DFT results

Crystal; Symmetry; Functional; Result
Sc2NiRu5B2; P4/mbm; r2SCAN; "Ni quadrupolar coupling magnitude 16.4 MHz; highest zero-field quadrupole resonance frequency of the Ni nuclei 8.21 MHz; Vzz at the B nucleus 0.20 ×10²¹ V/m²; (Vxx − Vyy)/Vzz at the B site 0.50; B quadrupolar coupling magnitude 0.194 MHz; highest zero-field quadrupole resonance frequency of the B nuclei 0.101 MHz"
CaPtGaSn; C2/m; r2SCAN; "Ga quadrupolar coupling magnitude 20.7 MHz; highest zero-field quadrupole resonance frequency of the Ga nuclei 10.7 MHz; Vzz at the Sn nucleus 13.1 ×10²¹ V/m²; (Vxx − Vyy)/Vzz at the Sn site 0.05"
Mg2NiIn3; Cmcm; r2SCAN; "Ni quadrupolar coupling magnitude 4.88 MHz; highest zero-field quadrupole resonance frequency of the Ni nuclei 2.57 MHz"
Rb2BeSe2; Ibam; r2SCAN+rVV10; "Be quadrupolar coupling magnitude 0.073 MHz; highest zero-field quadrupole resonance frequency of the Be nuclei 0.041 MHz; Vzz at the Se nucleus -9.09 ×10²¹ V/m²; (Vxx − Vyy)/Vzz at the Se site 0.25"
C8H16BrCoN4O5; P21/m; r2SCAN+rVV10; "Br quadrupolar coupling magnitude 344 MHz; highest zero-field quadrupole resonance frequency of the Br nuclei 172 MHz"
LaGdO3; Pnma; r2SCAN; "Gd quadrupolar coupling magnitude 279 MHz; highest zero-field quadrupole resonance frequency of the Gd nuclei 148 MHz"
LiCuNpS3; Cmcm; r2SCAN; "Cu quadrupolar coupling magnitude 3.61 MHz; highest zero-field quadrupole resonance frequency of the Cu nuclei 1.82 MHz"
MnNi2ZnN; P4/mmm; r2SCAN; "Ni quadrupolar coupling magnitude 3.66 MHz; highest zero-field quadrupole resonance frequency of the Ni nuclei 1.85 MHz; Vzz at the Zn nucleus 0.62 ×10²¹ V/m²; (Vxx − Vyy)/Vzz at the Zn site 0.00; Zn quadrupolar coupling magnitude 1.83 MHz; highest zero-field quadrupole resonance frequency of the Zn nuclei 0.549 MHz"
CaEu2NbO6; P2_1/c; r2SCAN; "Nb quadrupolar coupling magnitude 20.0 MHz; highest zero-field quadrupole resonance frequency of the Nb nuclei 3.15 MHz"
Ca2Pt3In; R-3m; r2SCAN; "In quadrupolar coupling magnitude 232 MHz; highest zero-field quadrupole resonance frequency of the In nuclei 38.7 MHz"
SrCo3(CO3)4; R3; r2SCAN+U; "Co quadrupolar coupling magnitude 96.6 MHz; highest zero-field quadrupole resonance frequency of the Co nuclei 20.5 MHz"
LaInPo2; Amm2; r2SCAN+rVV10; "In quadrupolar coupling magnitude 217 MHz; highest zero-field quadrupole resonance frequency of the In nuclei 35.4 MHz"
In2AlAs3; I-4m2; r2SCAN+rVV10; "Al quadrupolar coupling magnitude 3.12 MHz; highest zero-field quadrupole resonance frequency of the Al nuclei 0.937 MHz"
Sc9InAl2; P4/mmm; r2SCAN; "Al quadrupolar coupling magnitude 0.450 MHz; highest zero-field quadrupole resonance frequency of the Al nuclei 0.135 MHz"
C12H15ClN2O2S; P-1; r2SCAN+rVV10; "Cl quadrupolar coupling magnitude 66.7 MHz; highest zero-field quadrupole resonance frequency of the Cl nuclei 33.4 MHz"
LaTc2Al2B; P4/mmm; r2SCAN; "Tc quadrupolar coupling magnitude 55.5 MHz; highest zero-field quadrupole resonance frequency of the Tc nuclei 9.14 MHz; Vzz at the Al nucleus -0.03 ×10²¹ V/m²; Vzz at the B nucleus 1.65 ×10²¹ V/m²; (Vxx − Vyy)/Vzz at the B site 0.00; B quadrupolar coupling magnitude 1.62 MHz"